{"compound": "RuCoGeSi", "space_group": "P21", "system": "(100) surface, 9.3 Å film", "method": "PBE", "remark": "doubtful: it includes the strain energy of another functional's geometry", "surface energy γ [J/m2]": 1.52}
{"compound": "(0001) β-trisilicon tetranitride surface", "system": "7.3 Å film", "experiment": "Si3N4 (phase not stated): mean surface energy 1.8 J/m² (clean powder surface)", "method": "PBEsol", "remark": "doubtful: it includes the strain energy of another functional's geometry", "surface energy γ [J/m2]": 2.90}
{"compound": "(100) HfVNiSi2 surface", "space_group": "I-4m2, tetragonal", "system": "5.6 Å film", "method": "PBEsol", "surface energy γ [J/m2]": 2.19}
{"compound": "(010) TaPtAl2 surface", "space_group": "Pmc2_1, orthorhombic", "system": "11.3 Å film", "method": "PBEsol", "surface energy γ [J/m2]": 2.49}